DFT results

SrHgSn (space group P63mc) / DFT-PBEsol (remark: without LO-TO splitting) / highest zone-center phonon frequency 139 cm-1
tetragonal MgRh2Al (space group #123) / r2SCAN+rVV10 / density of states within about 0.2 eV of the Fermi level 0.274 states/eV per atom / mean Fermi velocity 7.842 10⁵ m/s / Drude plasma energy (mean over directions) 6.151 eV / Drude plasma energy (in the basal plane) 6.269 eV / Drude plasma energy (along c) 5.910 eV / resistivity times mean free path, ρλ (mean over directions) 11.55 10⁻¹⁶ Ω m²
orthorhombic Zr2SiGe (space group #31) / TM / density of states within about 0.4 eV of the Fermi level 0.310 states/eV per atom
Ge5Si2C (space group Cmm2) / PET-OMat-S (machine-learned potential) / lowest optical phonon at the zone centre (negative if imaginary) 87.15 cm⁻¹